At the r2SCAN level, a (1 1 1)-oriented surface of orthorhombic GaSi4As in #19 (remark: may be polar) shows a surface formation energy of 1.17 J/m2. According to r2SCAN+rVV10, a (1 1 2)-oriented surface of tetragonal Cu2SrGe2 in #139 has a surface formation energy of 1.14 J/m2. At the r2SCAN+rVV10 level, the (11-20) surface of TiMo2 in P-3m1 shows a surface formation energy of 2.93 J/m2. According to r2SCAN, a (0 1 0)-oriented surface of orthorhombic RuS2 in #61 has a surface formation energy of 1.13 J/m2. At the r2SCAN level, a (1 1 0)-oriented surface of monoclinic ScP3O9 in #9 shows a surface formation energy of 0.98 J/m2. According to r2SCAN, a (0 1 -1)-oriented surface of triclinic WSn3O6 in #2 has a surface formation energy of 0.18 J/m2. According to r2SCAN, a (1 1 0)-oriented surface of tetragonal ordered ZnTe0.5S0.5 in #122 has a surface formation energy of 0.38 J/m2. According to r2SCAN, a (2 1 0)-oriented surface of cubic GeClF in #198 has a surface formation energy of 0.04 J/m2.